harmonic transition-state theory on optB88-vdW//rev-vdW-DF2 run on elementary step Rh(CH2CHCHCH)* + * → Rh* + CH2CHCHCH* on Rh(100) (remark: the same calculation in rev-vdW-DF2 missed its lab check on barriers) finished: log10(k_f/s⁻¹) at 200 °C = 9.2, log10(k_f/s⁻¹) at 300 °C = 9.7, log10(k_f/s⁻¹) at 400 °C = 10.1, log10(k_rev/s⁻¹) at 300 °C, per site at unit coverages = 9.3
harmonic transition-state theory on rev-vdW-DF2 run on reaction SiH4* → SiH3* + H* on Si-terminated PtSi(011) (axes b < a < c) precovered with 3.8 CH2CHCH2 per nm², 1.58 nm² surface supercell (remark: this method missed its lab check on clean surfaces' barriers; the barrier may be too low, as DFT didn't follow the whole path) finished: log10(k_f/s⁻¹) at 200 °C = 4.3, log10(k_f/s⁻¹) at 300 °C = 5.3, log10(k_f/s⁻¹) at 400 °C = 6.1, log10(k_rev/s⁻¹) at 300 °C, per site at unit coverages = 2.8, log10 γ (reaction probability per gas-phase collision with the surface, no blocking by the layer, 300 °C) = -6.4
harmonic transition-state theory on optB88-vdW//rev-vdW-DF2 run on the reaction CH3CH2I* → CH3CHI* + H* on Ru(0001) precovered with 4.9 C2H5 per nm², 1.02 nm² cell (remark: the same calculation in rev-vdW-DF2 missed its lab check on clean surfaces' barriers; the layer has a lower arrangement that the search missed; the barrier may be too high, as the path starts above the reactants' lowest state; the layer rearranges into a higher form than its reference, and a lower one may exist; the search may have missed a lower arrangement of the layer; may be too fast, as any rise to the separated fragments isn't counted; a reactant or product has no intact minimum) finished: log10(k_f/s⁻¹) at 200 °C = -2.3, log10(k_f/s⁻¹) at 300 °C = 0.3, log10(k_f/s⁻¹) at 400 °C = 2.1, log10 γ (reaction probability per gas-phase collision with the surface, no blocking by the layer, 300 °C) = -8.5
harmonic transition-state theory on optB88-vdW//rev-vdW-DF2 run on Al(CH3)3* + NiCl2* → Al(CH3)3Cl* + NiCl* step on the (100) surface of NiAl with Al termination (remark: the same calculation in rev-vdW-DF2 missed its lab check on barriers; only an estimate, as no saddle converged; further bonds break past the saddle) finished: log10 of the forward reaction rate per site in s⁻¹ at unit coverages and 200 °C = 11.0, log10 of the forward reaction rate per site in s⁻¹ at unit coverages and 300 °C = 11.4, log10 of the forward reaction rate per site in s⁻¹ at unit coverages and 400 °C = 11.7
harmonic transition-state theory on r2SCAN+rVV10//rev-vdW-DF2 run on the reaction CH3C(CH)(O)O* → CH3C(C)(O)O* + H* on Ir(100) (remark: the same calculation in rev-vdW-DF2 missed its lab check on barriers) finished: log10(k_f/s⁻¹) at 200 °C = 6.0, log10(k_f/s⁻¹) at 300 °C = 7.3, log10(k_f/s⁻¹) at 400 °C = 8.2, log10(k_rev/s⁻¹) at 300 °C, per site at unit coverages = 6.6
harmonic transition-state theory on RPBE//rev-vdW-DF2 run on reaction Cu(iPr-amd)* → Cu(CH3CH(CH2)NC(CH3)NCH(CH3)CH3)* + H* on Al-terminated θ-CuAl2(001) precovered with 16.4 H per nm², 1.83 nm² cell, iPr-amd: N,N'-diisopropylacetamidinate (remark: the surface itself rearranges; the layer rearranges into a higher form than its reference, and a lower one may exist; may include a further rebuilding of the surface; may be too fast, as any rise to the separated fragments isn't counted) finished: log10(k_f/s⁻¹) at 200 °C = -9.4, log10(k_f/s⁻¹) at 300 °C = -5.6, log10(k_f/s⁻¹) at 400 °C = -2.9
harmonic transition-state theory on r2SCAN+rVV10//rev-vdW-DF2 run on surface reaction MoOCl3(ads) + Al(ads) → MoOCl2(ads) + AlCl(ads) on Mo(110) bearing 14.3 preadsorbed Al per nm², 1.12 nm² surface supercell (remark: the same calculation in rev-vdW-DF2 missed its lab check on clean surfaces' barriers; it may split as it lands; may be too fast, as any rise to the separated fragments isn't counted) finished: log10 of the forward reaction rate per site in s⁻¹ at unit coverages and 200 °C = 4.9, log10 of the forward reaction rate per site in s⁻¹ at unit coverages and 300 °C = 6.4, log10 of the forward reaction rate per site in s⁻¹ at unit coverages and 400 °C = 7.4
harmonic transition-state theory on r2SCAN+rVV10//rev-vdW-DF2 run on Al(C2H5)Cl* dissociation to Al(C2H5)* + Cl* on the RuAl(110) surface exposing both Al and Ru (remark: the same calculation in rev-vdW-DF2 missed its lab check on barriers; the slab's lower magnetic state isn't used) finished: log10(k_f/s⁻¹) at 200 °C = 11.4, log10(k_f/s⁻¹) at 300 °C = 11.7, log10(k_f/s⁻¹) at 400 °C = 11.9, log10(k_rev/s⁻¹) at 300 °C, per site at unit coverages = 11.0